At the r²SCAN+rVV10 level, one adsorbed Mg atom on an Ir(100) substrate shows a nearest Ir neighbor distance at the minimum-energy binding site of 2.68 Å, a Δz from the clean surface's topmost atom, at the most stable binding site of 1.87 Å, a Bader charge q in the most favorable site of 1.48 e and an absolute Hirshfeld spin moment of the adatom at its most stable site of 0.00 μB.